We ran r2SCAN+rVV10 on a B13C2 (0001) (R-3m)/CuAl2 (110) (I4/mcm) stack and found that its work of separation W_sep is 3.02 J/m², its minimum interfacial distance is 2.09 Å and its V_CPD is 0.465 eV.

We ran r2SCAN+rVV10 on a TlSbTe2 (0001) (R-3m)/SiO2 (100) (P4_32_12) stack and found that its minimum interfacial distance is 2.27 Å.

When the Ga0.9375In0.0625As/Ga0.125Al0.875As heterojunction, strained to GaAs (001) is calculated with HSE06 with spin–orbit coupling, the conduction band offset of Ga0.125Al0.875As with respect to Ga0.9375In0.0625As is 0.239 eV, the valence band offset of Ga0.9375In0.0625As with respect to Ga0.125Al0.875As is 0.535 eV, the calculated band gap of Ga0.9375In0.0625As is 1.19 eV and the calculated band gap of Ga0.125Al0.875As is 1.96 eV.

We ran r2SCAN+rVV10 on a Cu (100) (Fm-3m)/Ti5Se4 (110) (I4/m) stack and found that its work of separation W_sep is 1.53 J/m², its minimum interfacial distance is 2.51 Å and its V_CPD is 1.10 eV.